formula; case; method; remark; result
H-covered Si(001)-2×1, with its top two layers of Ge; reaction H* + H* → H2(g) (recombinative desorption) with one atom from each of two neighbouring top atoms that aren't dimerised (GeH-H and GeH-H), 2.36 nm² cell; r2SCAN+rVV10; -; "TS distance between the two H atoms that become bonded 0.77 Å; TS bond length of the shorter of the two Ge–H bonds that are cleaved 2.25 Å; TS bond length of the longer of the two Ge–H bonds that are cleaved 2.69 Å; minimum possible magnitude of the imaginary frequency at the saddle point 355 cm^-1"
methylated a-SiO2 (SiOCH model) with 2.8 Si-CH3 and 1.4 OH per nm²; reaction O-H* + PH2(tBu) → O-PH(tBu)* + H2 (PH2(tBu) = (tert-butyl)phosphine), 1.45 nm² cell; r2SCAN+rVV10; "one patch of a glass that a learned potential made; the slab may have a lower form"; "H-H separation at the saddle point (bond formed in the reaction) 0.99 Å; P–O separation at the saddle point for the bond that forms 2.07 Å; d_TS(O–H) of the bond cleaved in the reaction 1.23 Å; d_TS(P–H) of the bond cleaved in the reaction 1.77 Å; lower bound on the saddle-point imaginary frequency 1407 cm^-1"
AlN(10-10), with one NH2 on each top Al and one H on each top N; "reaction N-AlMe(OiPr)* + H → N-Al(OiPr)(CH2)* + H2 (hydrogen abstraction by a radical; following N-H* + AlMe2(OiPr) → N-AlMe(OiPr)* + CH4; the grafted Al is bonded to one N and one NH2 of the surface), 0.93 nm² cell"; r2SCAN+rVV10; -; "TS distance between the two H atoms that become bonded 0.95 Å; d(C–H) at the TS (bond cleaved) 1.33 Å; minimum possible magnitude of the imaginary frequency at the saddle point 1037 cm^-1"
strained Ge(001)-2x1:H (+1.5% in-plane, negative for compression); reaction H* + H* → H2(g) (recombinative desorption) at neighbouring atoms of two dimers in one row (Ge-H and Ge-H), 2.64 nm² cell; r2SCAN+rVV10; -; "TS distance between the two H atoms that become bonded 0.95 Å; TS bond length of the shorter of the two Ge–H bonds that are cleaved 1.93 Å; TS bond length of the longer of the two Ge–H bonds that are cleaved 1.93 Å; minimum possible magnitude of the imaginary frequency at the saddle point 268 cm^-1"
otherwise H-passivated Si(001)-2×1 surface; "reaction GeH3* + H* → GeH2* + H2(g) (elimination from an adsorbed fragment; the group's H leaves with the other site's H) at neighbouring atoms of two dimers in one row (Si-GeH3 and Si-H), 2.36 nm² cell"; r2SCAN+rVV10; -; "TS distance between the two H atoms that become bonded 0.86 Å; d(Ge–H) at the TS (bond cleaved) 2.36 Å; d(Si–H) at the TS (bond cleaved) 1.82 Å; minimum possible magnitude of the imaginary frequency at the saddle point 839 cm^-1"